Calculated properties

Calculations on W on Hf's site in HfO2 (Pca21) (net spin 0 μB at charge +2 and 1 μB at charge +1) with DD-r²SCAN yield a charge-state transition level (+/2+) referenced to the VBM of 3.30 eV and a charge-state transition level (+/2+) under the CBM of 3.57 eV. Calculations on a Ge–P defect pair (Ge(Si)–P(Si)) in β-silicon nitride (minimum-energy configuration at every charge state) with DD-r²SCAN (remark: its two charges lie on unlike sites or axes; not checked against measurements) yield a charge-state transition level (-/+) referenced to the VBM of 4.59 eV, a pressure coefficient of the energy separation from the VBM up to the (+1/-1) level of 15 meV/GPa and a pressure derivative of the (+1/-1) level depth below the conduction-band minimum of -1 meV/GPa. With r²SCAN, we obtain for a Ni dopant on a Ti site (Ni(Ti)) in rutile titanium dioxide (P4_2/mnm, tetragonal) (total spin moment of 1 μB in the -1 charge state and 2 μB in the -2 charge state) (remark: depends on the cell's size; this method missed its lab check) a charge-state transition level (2-/-) referenced to the VBM of 0.58 eV and a charge-state transition level (2-/-) under the CBM of 1.63 eV. With HISS, we obtain for a complex of a vanadium dopant on a Si site and a C vacancy defect in 4H-silicon carbide (P6_3mc, hexagonal) (C(h) and Si(h) sites, M = 2 μB (q = +1) and 1 μB (q = 0)) (remark: the spin is unsure; this method missed its lab check) a charge-state transition level (0/+) referenced to the VBM of 1.86 eV and a charge-state transition level (0/+) under the CBM of 1.83 eV. With HSE, we obtain for a Re dopant on an Al site (Re(Al)) in Al8SbAs7 (F-43m, cubic) (ordered-alloy host, Wyckoff position 16e, coordinated by 3 As and 1 Sb (mean bond length 2.49 Å)) (remark: spin-orbit coupling matters here, and is left out; less sure for a partly filled d or f shell; a charge may not be stable) a charge-state transition level (+/2+) referenced to the VBM of 0.12 eV and a charge-state transition level (+/2+) under the CBM of 1.55 eV. Calculations on Ga_Mo point defect in suspended monolayer 2H-MoSe2 with r²SCAN+rVV10 with spin–orbit coupling (remark: such values missed their lab check) yield a charge-state transition level (2-/-) referenced to the VBM of 1.63 eV, a charge-state transition level (2-/-) under the CBM of -0.16 eV and a vacuum-referenced (-1/-2) charge transition level of -3.85 eV. With r²SCAN, we obtain for a vacancy of Ga next to interstitial H in β-Ga2O3 (C2/m) (on the Ga site with 4 O neighbours at a mean 1.84 Å, net spin 2 μB at charge +2 and 1 μB at charge +1) (remark: the same atoms are lower as another defect; this method missed its lab check) a charge-state transition level (+/2+) referenced to the VBM of 0.22 eV and a charge-state transition level (+/2+) under the CBM of 2.81 eV. With r²SCAN, we obtain for a B dopant on a Ge site (B(Ge)) in alpha-quartz germanium dioxide (total spin moment of 2 μB in the +1 charge state and 1 μB in the 0 charge state, with a metastable structure in the +1 charge state) (remark: the same atoms are lower as another defect; one charge would lose its carrier to a band; depends on the cell's size; this method missed its lab check) a charge-state transition level (0/+) referenced to the VBM of -0.12 eV and a charge-state transition level (0/+) under the CBM of 4.34 eV. Calculations on a Sb dopant on a Cd site (Sb(Cd)) in Mg3CdTe4 (P-43m, cubic) (alloy with an ordered atomic arrangement) with DD-RSH-CAM (remark: spin-orbit coupling matters here, and is left out) yield a charge-state transition level (+/2+) referenced to the VBM of 0.54 eV, a charge-state transition level (+/2+) under the CBM of 2.81 eV, a charge-state transition level (0/+) referenced to the VBM of 1.98 eV, a charge-state transition level (0/+) under the CBM of 1.38 eV, a charge-state transition level (-/0) referenced to the VBM of 2.44 eV and a charge-state transition level (-/0) under the CBM of 0.92 eV. With HSE06 (relaxed in HSE06), we obtain for N on O's site in amorphous In-Ga-Zn oxide (In:Ga:Zn = 2:2:1) (at an O site originally bonded to Ga at 1.85 Å, Ga at 1.86 Å, In at 2.25 Å) (remark: a learned potential made the glass; not checked against measurements, and a related check on crystals missed; one site in one model; includes a lasting rearrangement of the glass) a charge-state transition level (-/+) referenced to the VBM of 1.92 eV. With HSE06 on r²SCAN geometries, we obtain for an interstitial Sr in organosilicate glass (SiCOH) where methyl groups number one-third of the Si atoms (mean over the most stable site of each cell) (remark: not checked against measurements; the glass is a bond-switching model) a charge-state transition level (0/2+) referenced to the VBM of 4.54 eV. With HSE, we obtain for Mg_Sn in free-standing monolayer 1T-SnSe2 (remark: one charge is never the lowest in HSE06 (negative U); a charge is only barely stable; such values missed their lab check) a charge-state transition level (2-/-) referenced to the VBM of 1.11 eV, a charge-state transition level (2-/-) under the CBM of 0.41 eV and a vacuum-referenced (-1/-2) charge transition level of -5.47 eV.